Computed values

Compound, Symmetry, Case, Method, Remark, Result, lab value
Sr₅CaGe₂O₂, I4/mmm, -, GGA-PBEsol, -, Hill shear modulus 41.95 GPa; Hill-averaged Young's modulus 99.29 GPa; Γ-point frequency of the computational cell's topmost phonon branch 364.3 cm⁻¹; VRH Poisson's ratio 0.183; polycrystalline longitudinal sound velocity 4.906 km/s; polycrystalline shear wave velocity 3.055 km/s, -
magnesium telluride, F4̄3m, -, AFQMC, -, cohesive energy (E_coh) 3.053 eV/atom, MgTe (phase not stated): cohesive energy = 571 kJ/mol (heats of formation)
MgAg₂Al₂, C2/m, "+3.6% biaxial strain in the (001) plane, other dimensions held", TASK, -, D(E) averaged from about 0.2 eV below to about 0.2 eV above EF 0.223 states/eV per atom, -
Cs₂AgTaSe₄, Fddd, -1% uniaxial strain along [010], GGA-PBEsol, without LO-TO splitting, ω_max(Γ) 280 cm⁻¹, -
Hf2ZrIn, P4/mmm, -, r2SCAN meta-GGA, -, cell volume per atom 22 A^3/atom, -
Sr₄Y₃Sc₅O₁₆, Pm, -, r2SCAN meta-GGA, -, hole effective mass (harmonic mean over directions) 2.186 m₀; Γ-point frequency of the computational cell's topmost phonon branch 647.0 cm⁻¹; formation energy referenced to the Pnma phases of SrY₂O₄ and SrSc₂O₄ 19.36 meV per atom, -
Nb2CSi, Imm2, on the lattice of W2CSi, vdW-DF2, -, theoretical bandgap 0.0 eV, -
ordered Ba₀.₅Ca₀.₅N₂, C2, -2% biaxial strain in the (001) plane, WC, -, D(E) averaged from about 0.2 eV below to about 0.2 eV above EF 0.461 states/eV per atom, -
BaTa2O6, Pbam, -, r2SCAN meta-GGA, -, cell volume per atom 14 A^3/atom, -
V4WRu, P4/mmm, -, OFR2, -, theoretical bandgap 0.0 eV, -
SrMgAl₄, P6/mmm, +1% uniaxial strain along [11-20], PET-MAD-S 1.6 (machine-learned potential), -, lowest zone-center optical phonon frequency (negative if imaginary) 103.6 cm⁻¹, -
LaTeF, P6₃/mmc, -, DFT-LDA, -, theoretical smallest valence-to-conduction band gap at the same k-point 0.827 eV, -